First-principles data

Formula  Symmetry  Theory  B–B nearest-neighbor distance [Å]  NN Mo–B separation [Å]  NN Al–B separation [Å]
Mo3AlB4  Pmmm  r²SCAN  1.81  2.27  2.32